1. aqueous-phase scission of the silicon–oxygen bond in Si(OSiH3)F2-OSiH3 (a molecular model for SiO2) by the OH⁻ ion, with 6 extra explicit solvent waters and 1 molar etchant, a second alternative (associative) to the lowest-lying pathway found: LC-ωPBE-D3(BJ)/SMD//B3LYP-D4 (remark: this method missed its lab check) overall free-energy barrier ΔG‡ (25 °C, largest climb from the reactants or any earlier minimum) 74.3 kJ/mol
2. α-quartz silica, As substituting for Si neighboring Zr substituting for Si, charge 0, spin 1/2, about C1 symmetry, nucleus: O with 2 Si at 1.62 to 1.63 Å, 4.22 Å from the atom with the most spin: HSE (remark: this charge is never the stable one) PAW-sphere p spin population of the atom 0.012 electrons
3. w-aluminum nitride, Co substituting for Al, defect charge +1, spin magnetic moment 5 μB: GGA-PBEsol on-site force constant of Co along the softest direction 17.6 eV/Å², on-site force constant of Co along the intermediate principal axis 19.8 eV/Å², largest eigenvalue of the on-site force-constant matrix of Co 19.8 eV/Å²
4. oxidative addition reaction Ru(PF3)4 + CH4 → RuH(CH3)(PF3)4 in the gas phase: transition-state theory with Eckart tunneling on r2SCAN-D4//ωB97X-D3(BJ) (remark: the same calculation in ωB97M-V missed its lab check on rates; may be far slower at low pressure) log10(k∞/cm³ molecule⁻¹ s⁻¹) at 100 °C -15.5, log10(k∞/cm³ molecule⁻¹ s⁻¹) at 200 °C -15.1, log10(k∞/cm³ molecule⁻¹ s⁻¹) at 300 °C -14.8, log10(k∞/cm³ molecule⁻¹ s⁻¹) at 400 °C -14.5
5. Ta (Im-3m), interstitial Ar, most stable site, Ar next to 6 Ta, Ar taken from Ar gas: PBEsol on rescaled r2SCAN geometries (remark: not checked against measurements) heat of solution without zero-point correction 8.46 eV, ZPE-corrected solution energy (ZPE from r2SCAN) 8.52 eV
6. rock-salt magnesium oxide, Ga substituting for Mg neighboring Na substituting for Mg, charge -1, spin 1/2, about C2v symmetry, nucleus: Mg with 6 O at 2.07 to 2.14 Å, 4.15 Å from the atom with the most spin, mean of 2 alike: PBEsol on HSE06 geometries (remark: this charge is never the stable one; the isotropic part lacks core polarization) isotropic HFCC of magnesium-25 -8.59 MHz, axial component b of the ²⁵Mg hyperfine tensor (A∥ = A_iso + 2b) -0.27 MHz
7. cubic gallium arsenide, Ga on the As site neighboring an As vacancy, charge 0, spin 1/2, about C1 symmetry, nucleus: As with 4 Ga at 2.45 to 2.47 Å, 4.21 Å from the atom with the most spin: DD-PBE0 on HSE06 geometries spin-up minus spin-down electron count in the atom's Voronoi cell 0.024 electrons
8. Si(110) surface with all other sites capped by H, band of the umbrella of GeH3 bonded to Si (2 modes per cell) at the reacting site after the step Ge2H6(g) → GeH3* + GeH3* (at two top atoms that face each other across a trough (bare Si and bare Si)), A_cell = 1.3 nm²: GGA-PBEsol (remark: the product may have lower forms) intensity-weighted band centre (harmonic) 730 cm^-1
9. amorphous ternary oxide containing indium and gallium in a mole ratio of 2 to 1, In atom (bonded to 5 O at 2.10 to 2.28 Å), quenched, defect-free, sample ID 8: r²SCAN (remark: such values missed their lab check, which had only other elements; a learned potential made the glass; the sign means little, as η is near 1) quadrupole coupling constant C_Q of ¹¹⁵In 151 MHz, ηQ 0.99
10. transition state for the gas-phase protolysis reaction MoO2F2 + H2O2 → MoO2(OOH)F + HF, singlet PES: ωB97X-D3(BJ) forming H–F bond length 1.17 Å, Mayer's bond order for the nascent hydrogen-fluorine bond 0.46
11. a Zn vacancy near the interface of amorphous Al2O3 on ZnO(11-20), 2.3 Å into the ZnO from interface 1: TASK (remark: one site in one model; shallow levels aren't counted) energetically favoured charge state with EF at the top of the ZnO valence band 1 e, q (EF at ZnO CBM) -2 e
12. rutile (titanium dioxide), Cr substituting for Ti, charge -1, spin 3/2, about D2h symmetry, nucleus: O with 2 Ti at 1.91 Å and 1 Cr at 1.99 Å, 1.99 Å from the atom with the most spin, mean of 2 alike: HSE principal component of A(¹⁷O) with the smallest absolute value 3.64 MHz, oxygen-17 hyperfine interaction tensor eigenvalue with the middle absolute value 3.69 MHz, ¹⁷O HFC principal value Aii (greatest in magnitude) 4.94 MHz, A_iso^core(¹⁷O) -0.33 MHz
13. Ga_i in amorphous WO3, EF = E_CBM − Eg/2: PBEsol on r2SCAN geometries (remark: not checked against measurements; a learned potential made the glass) q of the most stable charge state 3 e
14. amorphous In-Ga-Zn oxide (In:Ga:Zn = 1:3:2), O atom (neighbours Ga at 1.85 Å (which has 4 O), Zn at 2.07 Å (5 O), In at 2.09 Å (5 O); 2.43 Å from the defect) at an O vacancy (charge +2; the missing O was bonded to 1 In and 2 Ga; nearest metals Ga at 2.4 Å, In at 2.5 Å, Ga at 2.5 Å, Zn at 2.9 Å and Zn at 3.3 Å): r2SCAN with a full core hole (remark: such values missed their lab check; a learned potential made the glass) shift in the O K-edge absorption threshold with respect to the same atom without the defect -1.05 eV, centre-of-gravity shift of the O K-edge absorption spectrum with respect to the same atom in the defect-free cell -0.01 eV
15. diffusion of Cl along the Σ11 (113)[1-10] symmetric tilt GB in fcc Rh: GGA-PBEsol (remark: the same calculation in r2SCAN missed its lab check) migration energy of the Cl–vacancy pair on Rh sites along [1-10] 1.65 eV, migration energy of the Cl–vacancy pair on Rh sites along [33-2] 2.45 eV, Cl interstitial/interstitialcy migration energy, [1-10] direction 1.24 eV, Cl interstitial/interstitialcy migration energy, [33-2] direction 1.66 eV
16. the reaction Ni(acac)2* → Ni(CH3C(O)CHC(CH2)O)(acac)* + H* on Ni/Si-terminated NiSi(111) precovered with 2.6 H per nm², 1.54 nm² cell, acac: acetylacetonate: harmonic transition-state theory on RPBE//rev-vdW-DF2 (remark: may be too fast, as any rise to the separated fragments isn't counted; the reactant is unbound in this method, so this means little) log10 of the forward rate constant in s⁻¹ at 200 °C -3.8, log10 of the forward rate constant in s⁻¹ at 300 °C -1.1, log10 of the forward rate constant in s⁻¹ at 400 °C 0.8
17. molecular O2 at an interstitial site in a-Ga-Zn-O (Ga:Zn atomic ratio 1:1), adjacent to a void, where the 0 charge state is a spin-triplet O2 molecule with one O coordinated to Zn at 2.36 Å and the other to no cation: DD-PBE0 (remark: a learned potential made the glass; not checked against measurements, and a related check on crystals missed; one site in one model) effective Hubbard correlation energy U of the defect 0.26 eV
18. one F adatom on a single-layer h-BN sheet: r2SCAN+rVV10 shortest distance to an N atom at the transition state of the lowest-barrier hop 2.08 Å, adatom height at the transition state of the easiest hop, relative to the clean surface's outermost atom 1.96 Å, q_Bader(TS), lowest-barrier hop -0.46 e, Hirshfeld spin moment (absolute value) of the diffusing adatom at the top of the lowest hopping barrier 0.50 Bohr magnetons
19. O vacancy next to 2 substitutional N on 2 neighboring O sites, near the interface of amorphous SiO2 on amorphous InGaZnO4, within non-crystalline SiO2, 1.6 Å from interface no. 1: r²SCAN (remark: one site in one model; includes a wider rearrangement of the stack; the same calculation in HSE06 missed its lab check) defect level (+3/+1) above EV of a-InGaZnO4 0.91 eV, defect level (+1/0) above EV of a-InGaZnO4 1.35 eV
20. cleavage of the N,N'-dimethylacetamidinate ligand from adsorbed AlH(Me-amd) on Al/Ru-terminated RuAl(110) (both fragments remaining adsorbed), Me-amd: N,N'-dimethylacetamidinate: RPBE//rev-vdW-DF2 (remark: only an estimate, as no saddle converged) activation barrier relative to the adsorbed reactant 1.94 eV
21. amorphous ternary oxide containing gallium and zinc in a mole ratio of 2 to 1, O atom (bonded to 2 Ga and 1 Zn; 3.56 Å from the defect) at interstitial H (charge -1; as a hydroxyl; nearest metals Ga at 2.4 Å, Zn at 2.5 Å, Zn at 3.1 Å, Ga at 3.1 Å and Zn at 3.2 Å): HSE06 on r2SCAN geometries (remark: such values missed their lab check; a learned potential made the glass; it may ionize in a larger cell; metals trap two of the electrons) electric quadrupole coupling constant C_Q of the O-17 nucleus 5.44 MHz
22. gaseous Nb(CF3)Cl4, name: tetrachloro(trifluoromethyl)niobium: binary-encounter-Bethe (BEB) theory on G0W0 levels//ωB97X-D3(BJ) (remark: not checked against measurements) total electron-impact ionization cross section at 100 eV 21.8 Å², total electron-impact ionization cross section at 200 eV 17.8 Å², total electron-impact ionization cross section at 500 eV 10.8 Å², total electron-impact ionization cross section at 1000 eV 6.61 Å²
23. Pb-doped InGaZnO4 (R3m, 6.25% of In sites, 7.7×10²⁰ cm⁻³), periodically doped crystal, Ga and Zn segregated by layer, neutral dopants, cell held at the pristine r2SCAN size and shape, no spin-orbit interaction: r²SCAN (remark: not checked against measurements; its carriers are neither clearly free nor bound) theoretical majority-spin in-gap impurity band centroid above the valence band edge 1.44 eV, theoretical E_bottom(in-gap impurity band, majority spin) − EV 1.15 eV, theoretical energy above Ev of the top of the majority-spin impurity band in the band gap 1.50 eV, occupation of the spin-up (majority) impurity band in the bandgap 96 %, percentage lead character of the dopant-induced in-gap band in the majority spin channel 33 %, in-gap IB weight on the NN atoms of Pb (majority spin, ↑) 49 %
24. Sb-doped InGaZnO4 (R3m, 4% of Zn sites, 4.9×10²⁰ cm⁻³), gallium and zinc occupying different crystal layers, neutral dopant superlattice, r2SCAN cell parameters of the undoped host, site symmetry m (Cs), SOC excluded: LAK on r2SCAN geometries (remark: not checked against measurements) Fermi level position above the conduction band edge of the undoped host in the rigid-band approximation (RBA) at the same electron count 0.762 eV, density of states at the Fermi energy for a rigid-band model of the pristine host with equal electron density 1.2e+21 per eV per cm³